DFT results

reaction [Ga(OH)3–NH2]⁻(aq) + HCl(aq) (Ga–N cleavage, cluster model of GaN in alkali), 3 further explicit waters, etchant at 1 mol/L, its parts already together, a path on which the metal first binds the new group; ωB97M-V/SMD//B3LYP-D4 (remark: this method missed its lab check; the metal has fewer neighbors than in many solids, so may react far more easily than its film; the metal may hold too few waters; ωB97M-V's barriers on metals are below measured ones); Gibbs energy barrier at 25 °C (largest rise from the reactants or any minimum reached first) 30.9 kJ/mol; log10 of the Eyring rate per bond in s⁻¹ (25 °C, 1 mol/L of preassociated etchant) 7.4
aqueous etch step in which HF breaks the Si-O bond of the Ti-silicate cluster Si(OH)3-OTi(OH)3, 3 further explicit waters, etchant at 1 mol/L, associative path; PBE0-D3(BJ)/SMD//B3LYP-D4 (remark: this method missed its lab check; the metal has fewer neighbors than in many solids, so may react far more easily than its film; the metal may hold too few waters; forms with a further bridge, which can be much lower, were left out); Gibbs energy barrier at 25 °C (largest rise from the reactants or any minimum reached first) 46.3 kJ/mol; log10 of the Eyring rate per bond in s⁻¹ (25 °C, 1 mol/L of etchant) 4.7